Computed values

r2SCAN+rVV10 run on (100) ordered In0.125Ga0.875Sb surface in F-43m, terminated by a half layer of Ga over 4 Sb finished: isotropic surface stress f (tensile positive) = 0.3 N/m
r2SCAN+rVV10 run on (100) RuK2Cl6 surface in C2/m, terminated by Cl over K finished: isotropic surface stress f (tensile positive) = 0.0 N/m
r²SCAN run on ErFe2Ge2 in I4/mmm, (001) surface, ending in half a plane of Er over Ge finished: isotropic surface stress f (tensile positive) = 1.7 N/m
r²SCAN run on (112) InRh2Y2 surface in Immm, terminated by Rh over Y finished: isotropic surface stress f (tensile positive) = 1.0 N/m
r2SCAN+rVV10 run on C6H6O4 in P21/m, (10-2) surface, ending in half a plane of H over H (out of CH), C (out of C2O), O (out of H2O), O (out of C2H2O), C2H2 (out of C2H2O), 2 H (out of H2O), CO (out of C2O), C (out of CH), CO, half a plane of H and CO finished: isotropic surface stress f (tensile positive) = 0.0 N/m
r2SCAN+U run on CoMnO3 in R-3, (0001) surface, ending in Co over 3 O finished: isotropic surface stress f (tensile positive) = -1.1 N/m
r²SCAN run on (10-10) HoO3H3 surface in P63/m, terminated by O over 2 H (remark: 4f levels left out) finished: isotropic surface stress f (tensile positive) = 0.6 N/m
r²SCAN run on (001) Nb2HfC2 surface in Immm, terminated by a half layer of Hf over C finished: isotropic surface stress f (tensile positive) = 1.0 N/m
r²SCAN run on (101) Fe2LaGe2 surface in I4/mmm, terminated by Ge over Fe finished: isotropic surface stress f (tensile positive) = 0.1 N/m
r²SCAN run on YNiIn2 in Cmcm, (001) surface, ending in In over YNi finished: isotropic surface stress f (tensile positive) = 2.0 N/m
r²SCAN run on Fe2VGa in Fm-3m, (110) surface, ending in Fe2VGa over Fe2VGa finished: isotropic surface stress f (tensile positive) = 2.0 N/m
r²SCAN run on (101) Au2Ca surface in Imma, terminated by Ca over 2 Au finished: isotropic surface stress f (tensile positive) = 0.5 N/m
r²SCAN run on (101) In2Sr4N surface in I41/amd, terminated by Sr over SrN, Sr and In finished: isotropic surface stress f (tensile positive) = 0.7 N/m
r²SCAN run on (10-11) Ir2CaP2 surface in P3221, terminated by a half layer of Ir over P finished: isotropic surface stress f (tensile positive) = 0.9 N/m
r2SCAN+rVV10 run on (010) PdBa2P3 surface in P21/c, terminated by P over PdP2 finished: isotropic surface stress f (tensile positive) = 0.2 N/m
r²SCAN run on (10-10) MnLa4OS6 surface in P63mc, terminated by a half layer of Mn over S finished: isotropic surface stress f (tensile positive) = 0.2 N/m
r²SCAN run on (010) Ga3CuYb surface in C2/m, terminated by Ga3CuYb over Ga3CuYb finished: isotropic surface stress f (tensile positive) = 1.8 N/m
r2SCAN+rVV10 run on (31-2) ordered SnTe0.2Se0.8 surface in C2/m, terminated by Sn5TeSe4 over Sn5TeSe4 finished: isotropic surface stress f (tensile positive) = -0.4 N/m
r²SCAN run on PrCrB4 in Pbam, (110) surface, ending in PrB over B finished: isotropic surface stress f (tensile positive) = 2.3 N/m
r2SCAN+rVV10 run on IO2F in P212121, (101) surface, ending in F over O finished: isotropic surface stress f (tensile positive) = 0.1 N/m
r²SCAN run on (21-34) RuCa3O6 surface in R-3, terminated by Ca3O6 over 2 Ru finished: isotropic surface stress f (tensile positive) = -0.1 N/m
r²SCAN run on (10-11) Ba2H3Br surface in P-3m1, terminated by a half layer of H over H and Ba finished: isotropic surface stress f (tensile positive) = 0.2 N/m
r²SCAN run on (111) La3CS2 surface in Fddd, terminated by LaS over S finished: isotropic surface stress f (tensile positive) = 0.0 N/m
r²SCAN run on (100) RhPrGe3 surface in I4mm, terminated by RhPrGe3 over RhPrGe3 finished: isotropic surface stress f (tensile positive) = 2.4 N/m